DFT results

AcKO2 (No. 166) by r2SCAN (remark: without LO-TO splitting) => highest phonon wavenumber at q = 0 (without LO–TO splitting) 396 cm-1